a free-standing (100) slab of polar orthorhombic (Pca21) HfO₂ with 6 cation layers (polar axis c, with 2 NH3 taken up on each face per 25 Å² cell) was studied in r2SCAN+rVV10 (remark: the same calculation in HSE06 missed its lab check; it may have no barrier to the lower form; sensitive to the arrangement of H; only metastable; the k-mesh can miss a band edge), where its ionisation energy from the bulk band edge (mean of both faces) equals 4.27 eV. The band of the C-H stretch of CH2 bonded to two C (mixed with the symmetric C-H stretch of CH2 bonded to two C; one mode per cell) at the reacting site after the step O-H* + Ir(EtCp)(cod) → O-Ir(cod)* + EtCpH (cod = 1,5-cyclooctadiene) on α-cristobalite SiO2(101) with 4.9 single silanols per nm² (1.6 nm² cell) was studied in r2SCAN+rVV10 (remark: such values missed their lab check in r2SCAN+rVV10; the product may have lower forms), where its harmonic vibrational wavenumber ν̃ equals 2988 cm⁻¹, its anharmonic frequency (Morse estimate) equals 2855 cm⁻¹ and its harmonic frequency with H replaced by D equals 2177 cm⁻¹. Within DFT-r2SCAN, Al on Zr's site next to C on O's site in monoclinic ZrO2 in P21/c (charge +2, at a 3-fold site of O, C1 symmetry, local vibrational mode: the highest of 2, mainly a stretch of O-C) (remark: its lab check passed, but had no case like this) is found to have a harmonic isotopic shift Δν relative to ¹²C on ¹³C labeling of the defect's C atom of -28.7 cm⁻¹ and a ¹⁶O → ¹⁸O isotope shift of the harmonic frequency for an O atom 1.34 Å from the defect C atom of -21.4 cm⁻¹. the surface reaction H₂O_ads → OH_ads + H_ads on Ru(101̄5) with 5.9 × 10¹⁴ cm⁻² of preadsorbed C₂H₅ (1.35 nm² cell) was studied in optB88-vdW//rev-vdW-DF2 (remark: the same calculation in rev-vdW-DF2 missed its lab check on clean surfaces' barriers; the layer has a lower arrangement that the search missed; the search may have missed a lower arrangement of the layer), where its energy barrier for the surface reaction from the adsorbed initial state equals 0.72 eV. Within DFT-r2SCAN, W on In's site next to interstitial O in bixbyite In2O3 in Ia-3 (charge +3, C1 symmetry, further mode above the host's phonon bands: the 2nd highest of 3, largest on an O with 1 W, 3 In and 3 O as neighbours) is found to have an ω_harm of 659 cm⁻¹. interfacial In at coincident Mo(110)/Ru(0001) (one solute atom per 1.05 nm², matched at 15:16 surface cells, rotated by 24.7°, Ru strained by 3% and 0.9%) was studied in DFT-r2SCAN (remark: not checked against measurements; an idealized interface, with no sites tried inside the Ru), where its solute segregation energy to the free Mo fracture surface relative to a substitutional site in bulk Mo (negative if bound) equals -2.20 eV. Within ωB97M-V//ωB97X-D3(BJ), gaseous CrCp(CO)2(NO)⁺ (cation of: dicarbonyl(cyclopentadienyl)(nitrosyl)chromium) (remark: spin-contaminated) is found to have a multiplicity of the most stable spin state of 2. Within r2SCAN ΔSCF on HSE06 geometries, an O atom (bonded to 1 O at 1.45 Å and 2 Zn at 2.15 to 2.17 Å; bonded to the added O; 5.4 Å into the amorphous InGaZnO4 from the interface) at interstitial O (charge 0; 5.3 Å into the amorphous InGaZnO4 from the interface) in a stack of all-amorphous Al₂O₃-on-InGaZnO₄ stack (remark: atoms' shifts narrowly missed their lab check; one small model of the interface; includes a wider rearrangement of the stack) is found to have a ΔBE (O 1s, same atom, with defect minus without) of 1.51 eV. Within LAK on r2SCAN geometries, an O atom (bonded to 1 In and 3 Zn at 1.99 to 2.23 Å) in amorphous In-Zn oxide (In:Zn = 1:2) (defect-free, quenched sample 6) (remark: such values missed their lab check; a learned potential made the glass) is found to have a ¹⁷O NMR quadrupolar coupling parameter C_Q of 4.07 MHz. A C atom (in C2H6N; bonded to 3 H and N; C-N 1.48 Å; one of 2 alike) of the adsorbed product of the step Hf(NMe2)3* → Hf(NMe2)2* + NMe2* (earlier: Hf(NMe2)4 dissociates at its bond to NMe2) on InGaZnO₄ (amorphous, bare surface) (coverage 0.86 per nm²) was studied in r2SCAN+rVV10 (remark: one small patch, and a learned potential made the glass; the product may have lower forms), where its C-H bond distance equals 1.09 Å and its z coordinate relative to the highest non-hydrogen atom of the slab without adsorbate equals 0.1 Å. Within r2SCAN on PBEsol geometries, Mg solute substituting for W at the 71° mixed dislocation with Burgers vector 1/2⟨111⟩ in W in No. 229 (Burgers vector 1/2⟨111⟩, line along ⟨111⟩, glide plane (110), one defect per 8.2 Å of line) (remark: this method missed its lab check) is found to have a defect–dislocation binding energy, positive for attraction of 0.67 eV. The complex formed by Zn substituting for Sn and Ta substituting for Sn (ZnSn–TaSn) in cassiterite (SnO₂) (charge +1, spin 1, about C1 symmetry, nucleus: Sn with 6 O at 2.03 to 2.07 Å, 4.7 Å from the atom with the most spin) was studied in DFT-HSE06, where its spin density integrated over the atom's Voronoi cell equals -0.001 electrons. the aqueous equilibrium [Si(C3H2O4)(OH)4]²⁻ + C3H4O4 ⇌ [Si(C3H2O4)2(OH)2]²⁻ + 2 H2O (ligand, in any protonation state: malonate) was studied in PBE0-D3(BJ)/SMD//B3LYP-D4 with 12 explicit outer waters (remark: not checked against measurements, and ωB97M-V/SMD's mean absolute error on binding constants is 2.5 log units; a species often fell apart among outer waters), where its decimal logarithm of the equilibrium constant K at 25 °C equals 6.6. Within dielectric-dependent range-separated hybrid r2SCAN, tantalum occupying one tungsten site in a single layer of 2H-WSe₂ in vacuum with both in-plane lattice constants reduced by 2% (remark: a charge is only barely stable) is found to have a most stable charge state for EF at midgap of -1 e, a maximum stable defect charge q_max of 1 e and a lowest stable charge state of -1 e. Within r2SCAN-D4//rev-vdW-DF2, solid Y(hfac)3(C4H6N2)2 (C4H6N2 has SMILES Cn1ccnc1) (molecular crystal, space group C2/c, 2 formula units per primitive cell, hypothetical packing copied from the Dy analogue, an ordered model of a disordered crystal) (remark: the same calculation in rev-vdW-DF2 missed its lab check on differences between like compounds; melting and decomposition are ignored; this method overstates metal-organics' vapor pressures, on average over tenfold; a very soft mode may overstate the entropy and pressure) is found to have a decadic logarithm of the saturation pressure p_sat in Pa at 25 °C of -3.9, a decadic logarithm of the saturation pressure p_sat in Pa at 75 °C of -0.1, a decadic logarithm of the saturation pressure p_sat in Pa at 125 °C of 2.8, a decadic logarithm of the saturation pressure p_sat in Pa at 175 °C of 5.0 and a temperature for a sublimation pressure of 1 Torr of 385 K. the aqueous oxidation of the Si-Si bond of Si(OH)3-Si(GeH3)3 (a cluster model of SiGe) by peracetic acid (3 further explicit waters, etchant at 1 mol/L, multistep oxidation) was studied in PBE0-D3(BJ)/SMD//B3LYP-D4 (remark: this method missed its lab check; in ωB97M-V/SMD it lies below a neighboring minimum, so is no barrier from that side), where its TS2 free energy referenced to the free reactants (H-transfer step, T = 25 °C) equals 49.2 kJ mol⁻¹.